Crystal  Space group  System  Method  Remark  Result  measured
ZrPtIn5  P4/mmm  Al substituting for In (11-fold site), 1 in 20  DFT-HSE06  -  energy of substitution -0.30 eV  -
Ru2CuAl3(100)  P4/nmm  6.3-Å-thick slab  DFT-HSE06  doubtful: it includes the strain energy of another functional's geometry  E_surf 2.01 J m⁻²  -
PdNiSb4  P21/c  -  r2SCAN+rVV10  -  formation energy from the elements -0.26 eV atom⁻¹  -
Ti3MoRh2  P4/mmm  -  DFT (LDA)  doubtful: it includes the strain energy of another functional's geometry  formation energy from the elements -0.63 eV atom⁻¹  -
Sr2MgPt2Sn3  Cm  Bi atom occupying a Sn lattice site (site 3 of 3), 1 out of 12  r2SCAN+D3(BJ)  -  DOS near EF (about ±0.4 eV) 0.353 states/eV per atom  -
lithium orthoniobate(100)  I4/mmm  10.2-Å-thick slab  optB88-vdW  -  conduction band minimum below the vacuum level 4.98 eV  -
CoPt2Pd(110)  P4/mmm  5.7-Å-thick slab  DFT-HSE06  doubtful: the run may have ended in a false, metastable or unconverged electronic or spin state  DOS near EF (about ±0.2 eV) 0.293 states/eV per atom; spin polarization near the Fermi level -2.46 %; largest atomic spin magnetic moment 2.524 μB  -
Mg4La5Al  P4/mmm  neutral Al-on-Mg antisite (14-fold site), 40-atom cell, from the pure elements  OFR2  doubtful: it includes the strain energy of another functional's geometry  formation enthalpy -0.51 eV  -
Y4NbN5  I4  -  MS-PBEl  -  DOS near EF (about ±0.2 eV) 0.279 states/eV per atom  -
Ga2AlN2As  Imm2  -  MACE-MPA-0 (machine-learned potential)  doubtful: it relaxed to a cell whose proportions differ from the given one's by over 8%; without LO-TO splitting  ω_max(Γ) 536 1/cm  -
ScGa2AlO6(001)  C2/c  7.7-Å-thick slab  HISS  -  IP 8.16 eV  -
silver aluminate  P63/mmc  -  HLE17  -  calculated band-gap energy 2.16 eV  AgAlO2 (β, cristobalite type): band gap 2.95 eV
Ba4SiGeTe8  Pm  -  PET-OMat-S (machine-learned potential)  -  highest Gamma-point phonon wavenumber of the calculated cell 345.4 1/cm; mixing energy relative to Ba2SiTe4 and Ba2GeTe4 in the P21/m structure 0.326 meV/atom  -
Hf2NbGe  P4/mmm  -  DFT-r2SCAN  -  DOS near EF (about ±0.4 eV) 0.694 states/eV per atom  -
BaGa4Al3  P4/mmm  Zn atom occupying an Al lattice site (8-fold site), 1 out of 12  DFT-r2SCAN  -  lattice constant a 4.682 Å; unit-cell edge length c 7.808 Å; average distance from the impurity site to the 8 nearest atoms 2.649 Å; change in cell volume per atom -0.772 %  -
Zr2PtGe  P21/m  (010) surface, 3.9 Å film  DFT-r2SCAN  -  DOS near EF (about ±0.2 eV) 0.990 states/eV per atom  -
CdZn2SeTe2  C222  neutral Li at an interstitial site, 24-atom supercell, referenced to the pure elements  DFT-HSE06  doubtful: it includes the strain energy of another functional's geometry  formation enthalpy -0.07 eV  -
BaCrS2  P4/nmm  Y substituting for Ba, 1 in 8  mBEEF  doubtful: it includes the strain energy of another functional's geometry  energy of substitution 1.03 eV  -
MoPt6Pd  P4/mmm  neutral Mo-site vacancy, 32-atom simulation cell  DFT-HSE06  -  DOS near EF (about ±0.4 eV) 0.773 states/eV per atom  -
Hf2MoPtSi2  Pmn21  Zr atom occupying a Hf lattice site (9-fold site), 1 out of 8  r2SCAN+D3(BJ)-ATM  -  energy of substitution -0.19 eV  -
CeGa2(11-20)  P6/mmm  4.2-Å-thick slab  vdW-DF2  -  DOS near EF (about ±0.2 eV) 2.809 states/eV per atom; spin polarization near the Fermi level 62.90 %; largest atomic spin magnetic moment 1.039 μB  -
HgMg2S2Se  Cm  -  AK13  -  conduction-band effective mass 0.33 mₑ  -
TlPbBr3(110)  Cmcm  12.4-Å-thick slab  HISS+SOC  -  conduction band minimum below the vacuum level 3.79 eV  -
VWAl(11-20)  P3m1  8.7-Å-thick slab  MS0  -  DOS near EF (about ±0.2 eV) 0.836 states/eV per atom  -